PBEsol+U+SOC predicts that EuFe2Si2 (I4/mmm) has a calculated bandgap energy of 0.00 eV.
r2SCAN gives Hf$_{4}$GeC$_{2}$Bi (P$\bar{6}$m2, hexagonal) a formation energy from the elements of -0.79 eV/atom.